{"compound": "tetradymite Bi2Te2S", "space_group": "R-3m", "system": "(0001) surface, against: InP", "method": "band alignment (HSE06, as a correction to r2SCAN)", "barrier for electrons from InP by HSE06 [eV]": -0.38, "barrier for holes from InP by HSE06 [eV]": 0.02, "limiting barrier from InP by HSE06 [eV]": -0.38}
{"compound": "La3O6V", "space_group": "No. 36", "system": "(110) slab", "method": "band alignment (HSE06, as a correction to r2SCAN)", "remark": "about 0.8 eV less on a face of like energy", "barrier for electrons from InP by HSE06 [eV]": 3.71}
{"compound": "two-layer pseudowollastonite (calcium metasilicate)", "space_group": "No. 15", "system": "(10-1) slab", "method": "band alignment (HSE06, as a correction to r2SCAN)", "barrier for electrons from InP by HSE06 [eV]": 2.24, "barrier for holes from InP by HSE06 [eV]": 2.95, "limiting barrier from InP by HSE06 at the most stable face [eV]": 2.24}
{"compound": "Y2GeO5 (yttrium oxyorthogermanate)", "space_group": "No. 15", "system": "(20-1) slab, against: InP", "method": "band alignment (HSE06, as a correction to r2SCAN)", "barrier for electrons from InP by HSE06 [eV]": 2.39, "barrier for holes from InP by HSE06 [eV]": 2.05, "limiting barrier from InP by HSE06 [eV]": 2.05}